amorphous Al$_2$O$_3$ with 7.2×10¹⁴ OH/cm², reaction O-[C4H11Si]* + MoCl5 → O-MoCl4* + [C4H11Si]Cl at a full inhibitor layer of butylsilane (bound by SiH3(nBu) + H* → SiC4H11* + H2; 2.7 per nm²), 1.11 nm² supercell, gas pressure 10 Pa / transition-state theory on HSE06-D3(BJ)//r2SCAN+rVV10 (remark: not checked against measurements; an unconfirmed saddle; one patch of a glass that a learned potential made; the slab has a lower form; with estimated vibrations) / Arrhenius activation energy for reaction from the adsorbed state (400 °C): 0.64 eV / base-10 logarithm of the unimolecular rate constant from the adsorbed state in s⁻¹ at 400 °C: 8.4 / lg(k$_{rev}$/s⁻¹), T = 400 °C: 8.2 / log10 of the reactive sticking probability at 400 °C: -1.4
clean copper (111) surface, reaction WCl5 → WCl4* + Cl*, 0.88 nm² supercell, gas pressure 10 Pa / transition-state theory on optB88-vdW//r2SCAN+rVV10 (remark: r2SCAN+rVV10 missed its lab check on sticking probabilities) / Arrhenius activation energy for reaction from the adsorbed state (250 °C): 0.24 eV / base-10 logarithm of the unimolecular rate constant from the adsorbed state in s⁻¹ at 250 °C: 10.4 / lg(k$_{rev}$/s⁻¹), T = 250 °C: 8.1 / log10(r$_{fwd}$ / s⁻¹) per site at 250 °C, reverse reaction neglected: 4.1